formula, symmetry, case, method, remark, ΔEf [eV]
Sc6InN7, C2/m, "neutral Sc vacancy (site 1 of 3), 28-atom cell, from the pure elements", LDA, doubtful: it includes the strain energy of another functional's geometry, 10.15